Ti at the Σ17 (410)[001] symmetric tilt grain boundary in fcc Cu, substituting for Cu 1.9 Å from the boundary plane, one solute atom per 0.79 nm² / r2SCAN (remark: this method missed its lab check) / segregation energy from a substitutional site in bulk Cu (negative if bound): -0.12 eV